Computed values

| Crystal | Space group | System | Theory | Remark | ¹⁸¹Ta anisotropic hyperfine parameter b (A∥ = a + 2b) [MHz] |
|---|---|---|---|---|---|
| ordered Hf0.5Zr0.5O2 | Pc, #7 | Si-for-Hf substitution adjacent to a Ta-for-Hf substitution, polar orthorhombic phase, Hf and Zr in alternate (001) planes, charge 0, spin 1/2, about C1 symmetry, nucleus: Ta with 7 O at 1.95 to 2.39 Å, part of the defect and with the most spin | DD-PBE0 on HSE06 geometries | transition-metal guests' couplings missed their lab check; this charge is never the stable one; the orbital term is left out, and may be large; the isotropic part lacks core polarization | -73.6 |
| HfO2 | Pca21, #29 | Al-for-Hf substitution adjacent to a Ta-for-Hf substitution, charge +1, spin 1/2, about C1 symmetry, nucleus: Ta with 7 O at 1.93 to 2.26 Å, part of the defect, 4.19 Å from the atom with the most spin | HSE06 | transition-metal guests' couplings missed their lab check; the electron may be partly the host's own; the isotropic part lacks core polarization; in a test radical the isotropic part was over 25% off the all-electron value | 0.32 |